First-principles data

| Compound | Case | Theory | Remark | Result |
|---|---|---|---|---|
| gas-phase reaction Co(acac)(CO)2 → Co(CO)2 + acac | acac: acetylacetonato | r2SCAN-D4//PBE0-D3(BJ) | not checked against measurements; a ground state's spin is unsure | bond dissociation enthalpy (BDE) at 298 K 362.5 kJ mol⁻¹ |
| gas-phase reaction Rh(acac)(cod) → Rh(acac) + cod | acac: acetylacetonato, cod: 1,5-cyclooctadiene | ωB97M-V//PBE0-D3(BJ) | not checked against measurements; unsure, as CCSD(T) disagrees; spin-contaminated; a ground state's spin is unsure | bond dissociation enthalpy (BDE) at 298 K 349.4 kJ mol⁻¹; reaction free energy at 298 K and 1 bar 286 kJ mol⁻¹; reaction free energy at 500 K and 1 bar 241 kJ mol⁻¹; reaction free energy at 700 K and 1 bar 198 kJ mol⁻¹ |
| gas-phase reaction Si(NMe2)3(dmp) → Si(NMe2)3 + dmp | dmp: 3-dimethylaminopropyl | CCSD(T)//PBE0-D3(BJ) | not checked against measurements | bond dissociation enthalpy (BDE) at 298 K 375.8 kJ mol⁻¹ |
| gas-phase reaction NbCl5(PH3) → NbCl5 + PH3 | - | PBE0-D3(BJ) | not checked against measurements | bond dissociation enthalpy (BDE) at 298 K 61.9 kJ mol⁻¹; ΔS of reaction at T = 298 K and p = 1 bar 150 J/(mol K) |